Q: What does SevenNet-0 (machine-learned potential) give for orthorhombic BaPd<sub>2</sub>Pt<sub>2</sub>Ag (Imm2)?
A: The bulk modulus is 100 GPa.

Q: What does PBEsol give for monoclinic Sr<sub>5</sub>MgSe<sub>5</sub>S (Cm)?
A: The bulk modulus is 48 GPa.

Task: estimate the HSE06 result for In2TaNbO8 (P2).
Answer: bulk modulus 189 GPa

Q: What does PET-OMat-S (machine-learned potential) give for hexagonal TiZrIn (P6<sub>3</sub>/mmc)?
A: The bulk modulus is 97 GPa.

Task: estimate the PBEsol result for orthorhombic Hf<sub>4</sub>CN<sub>3</sub> (Pmmm).
Answer: bulk modulus 282 GPa

Q: What does PET-OMAD-S+D3(BJ) (machine-learned potential) give for rhombohedral CaMgPCl (R-3m)?
A: The bulk modulus is 40 GPa.

Task: estimate the EAM (force field) result for tetragonal TiNiPd<sub>2</sub> (P4/mmm).
Answer: bulk modulus 134 GPa

Task: estimate the r2SCAN result for tetragonal Ti<sub>2</sub>TaN<sub>3</sub> (I4/mmm).
Answer: bulk modulus 311 GPa